Computed values

Compound; Space group; Case; Method; Remark; Result
Pca2₁ Hf0.5Zr0.5O2 with 9.38% Be on cation sites, compensated by vacancies on 4.69% of O sites; -; stress-free, one quasi-random Zr15Hf14Be3O61 cell; r²SCAN+rVV10; -; "mean static permittivity (at fixed strain) 21.5; static permittivity along the long axis a (at fixed strain) 20.0; static permittivity along b (at fixed strain) 21.5; static permittivity along the polar axis c (at fixed strain) 23.0"
ZrCl4 on trimethylsilylated α-cristobalite SiO2(101) (2.4 OSiMe3 and 2.4 OH per nm²); -; coverage 0.61 per nm², intact; RPBE-D3//r²SCAN+rVV10; "not checked against measurements; distant slab atoms move, so it may depend on the cell's size; one of several forms of this termination"; adsorption energy (negative if bound) -0.60 eV
the gas-phase oxidative addition MoCp2 + SiH4 → MoH(SiH3)Cp2; -; -; ωB97M-V//ωB97X-D3(BJ); "this method missed its lab check on activation energies; spin-contaminated"; activation enthalpy at 298 K (from separated reactants, singlet path) 35.3 kJ/mol
anti-NiAs-type NbN; -; r2SCAN structure; HSE06 + Boltzmann transport with a constant mean free path; the same calculation in r2SCAN missed its lab check; "apparent carrier density from the size of the mean Hall coefficient at 295 K 0.897 ×10²² cm⁻³; Hall mobility at 295 K per nm of mean free path 2.32 cm²/(V s)"
gaseous CuCp(OH2); -; name: aqua(cyclopentadienyl)copper; ωB97M-V//ωB97X-D3(BJ); -; "Cu 4s share of the extra electron's orbital in the fragmented anion 90 %; share of the extra electron's orbital in the fragmented anion that lies outside the free atoms' occupied shells 6 %; root-mean-square radius of the extra electron's orbital in the fragmented anion 2.2 Å"
a-In–Ga–Zn–O with cation ratio In:Ga:Zn = 1:2:1; -; "O atom (bonded to 1 In and 2 Zn; to 2 In and 1 Zn without the defect; 3.48 Å from the defect) at an O vacancy holding one H (charge -1; as H on metal; the missing O was bonded to 1 Ga and 3 Zn; nearest metals Zn at 1.7 Å, Zn at 1.8 Å, Zn at 2.3 Å, Ga at 2.8 Å and In at 3.5 Å)"; r2SCAN; "not checked against measurements; a learned potential made the glass; metals trap two of the electrons, and in HSE06 such forms are almost never as stable as charge +1; without the cell's charged background, about 0.2 eV higher per unit of positive charge; with the core hole its sign may differ"; "initial-state O 1s binding-energy shift (relative to its element's mean in the defect-free film) -0.79 eV; initial-state O 1s binding-energy shift (relative to the same atom without the defect) -0.75 eV"
gas-phase ion-pair formation e⁻ + SiMe3(OEt) → SiMe3⁺ + OEt⁻ + e⁻; -; -; B2GP-PLYP-D3(BJ)//ωB97X-D3(BJ); not checked against measurements; thermochemical threshold energy at 0 K 9.58 eV
zinc-blende CdS; F-43m, No. 216; copper interstitial defect; HSE06; -; distance from the Cu atom to its nearest neighbour, S (charge +1) 2.33 Å
wurtzite GaN; P63mc; O on N's site next to a vacancy of Ga, charge 0, spin 1, about Cs symmetry, nucleus: Ga with 4 N at 1.93 to 1.94 Å, 1.93 Å from the atom with the most spin, mean of 2 alike; DD-PBE0 on HSE06 geometries; "the ground state is unsure; the isotropic part lacks core polarization"; "isotropic ⁶⁹Ga hyperfine coupling a -46.0 MHz; axial ⁶⁹Ga hyperfine coupling b (A∥ = a + 2b) 1.86 MHz"
β-Si3N4; P6_3/m, No. 176; iron incorporated on the silicon sublattice, charge -2, 4 unpaired electrons, no free-carrier scattering, averaged over directions; r²SCAN + T-matrix and Boltzmann transport; "this method missed its lab check on dopants that give free carriers; the defect's scattering is probably a little low; leaves out scattering by the defect's spin or reorientation; may not be converged in the phonon mesh; this method makes the pure crystal's conductivity far too high; a defect's relative effect may be much too large"; "threshold defect concentration (lowering the lattice thermal conductivity at 300 K by 10%) 2.2e+18 cm⁻³; threshold defect concentration (lowering the lattice thermal conductivity at 300 K by 50%) 3.4e+19 cm⁻³"
gas-phase dissociative ionization e⁻ + Zn(OtBu)2 → Zn(OtBu)⁺ + OtBu + 2 e⁻; -; -; ωB97M-V//ωB97X-D3(BJ); not checked against measurements; thermochemical threshold energy at 0 K 11.72 eV
oxidative addition reaction RhH(CO)3 + HI → RhH2I(CO)3 in the gas phase; -; -; PW6B95-D3(BJ)//ωB97X-D3(BJ); "the same calculation in ωB97M-V missed its lab check on transition metals' reaction enthalpies; the path may end in a higher isomer of the product"; reaction enthalpy at 298 K -71.6 kJ/mol
first transition state in the aqueous cleavage of the Si-O bond of Si(OH)3-OAl(OH)2(H2O) (a cluster model of a silicate of Al) by water; -; "3 further explicit waters, in pure water, associative path; at this point: Si-O forms and H transfer"; ωB97M-V/SMD//B3LYP-D4; -; "Si-O Wiberg bond order (bond to the leaving group) 0.54; intrinsic atomic orbital charge on the central Si 1.91 e; intrinsic atomic orbital charge on the leaving O -0.88 e; Si-O Wiberg bond order (forming bond) 0.20"
gas-phase reaction Sc(acac)3 → Sc(CH3C(O)CHC(CH2)O)(acac) + Hacac; -; Hacac: acetylacetone (enol), acac: acetylacetonate; transition-state theory on PBE0-D3(BJ)//ωB97M-V with Lindemann falloff; "the same calculation in ωB97M-V missed its lab check on main-group rates; the saddle lies below the separated products"; log10 of an upper bound on the rate constant in s⁻¹ (300 °C, in 100 Pa of N2) -5.3
amorphous form of AlOF; -; reaction Al* + 3 F* + 3 H2(g) → Al vacancy + AlH3(g) + 3 HF(g) at a top Al atom (originally bonded to 4 F and 2 O), in a rebuilt form of the surface, 1.39 nm² cell; r²SCAN+rVV10; "this method missed its lab check on which materials etch; one site of one small amorphous model"; overall reaction energy per atom removed 10.93 eV
SiMe3(OMe) adsorbed on TiN(111), with a full layer of O in the places of the next N, and H on one O in three; -; coverage 1.08 per nm², intact; r²SCAN+rVV10; "not checked against measurements; an idealized termination"; adsorption energy (negative if bound) -0.90 eV
the reaction C2H5* + O* → C2H4* + OH* on W(110); -; -; non-spin-polarized r²SCAN+rVV10//rev-vdW-DF2 in VASP; "the same calculation in rev-vdW-DF2 missed its lab check; these minima needn't be the lowest"; "forward barrier from the local minimum just before the transition state 1.393 eV; reverse barrier from the local minimum just after the transition state 0.491 eV"
perovskite-type BaTiO3 in which tin replaces 3 of the titanium atoms in 8 formula units; -; one quasi-random cell, stress-free, space group Cm; r²SCAN+rVV10; not checked against measurements; "share of O in the valence band edge 0.99; share of Ti in the conduction band edge 0.86; share of O in the conduction band edge 0.13"
reaction SiBr* + H* → HBr* + Si* on Si-terminated C49-TiSi2(021) (axes a < c < b); -; -; RPBE//rev-vdW-DF2; not checked against measurements; reaction energy (each species adsorbed separately) 1.43 eV
an interstitial N2 molecule in amorphous InGaZnO4 of low density (5.53 g/cm³); -; Fermi level at the conduction band minimum, against N2 gas; DD-PBE0; "a learned potential made the glass; not checked against measurements; without dispersion"; standard deviation over sites beside voids of the formation energy (charge 0) 0.41 eV
amorphous In-Ga-Zn oxide (In:Ga:Zn = 3:1:1); -; Zn atom (bonded to 4 O at 1.92 to 2.00 Å), defect-free, quenched sample 1; LAK on r²SCAN geometries; "such values missed their lab check; a learned potential made the glass; the sign means little, as η is near 1"; quadrupole coupling C_Q of ⁶⁷Zn 9.9 MHz
ring-C5 adsorbed on Ru(0001); -; ring-C5: a ring of bare carbon atoms; rev-vdW-DF2; -; "shortest bond from adsorbate C to surface Ru 2.09 Å; longest C-C bond length within the adsorbate 1.51 Å"
Mo(110), with half a layer of O in threefold hollows (2×1); -; "C atom (bonded to H and 2 C; one of 5 alike) of intact adsorbed PhSH, coverage 0.89 per nm²"; r²SCAN on r²SCAN+rVV10 geometries; -; "Bader charge of C (ground state) -0.02 e; Bader charge of C (with the core hole, counting its charge) -1.25 e; adsorbate's gain of Bader electrons with the core hole (which overstates the charge transfer) 0.62; range of the initial-state C 1s shifts over the like atoms (highest less lowest) 0.27 eV"
Pca2₁ HfO2 with 3.12% Ca on cation sites, compensated by vacancies on 1.56% of O sites; -; (001) film at 0% biaxial strain, one quasi-random Hf31CaO63 cell; r²SCAN+rVV10; -; "effective coordination number of Ca 5.9; mean bond length of Ca 2.293 Å; effective coordination number of Hf 6.7; mean bond length of Hf 2.128 Å; effective coordination number of O 3.4; mean bond length of O 2.130 Å"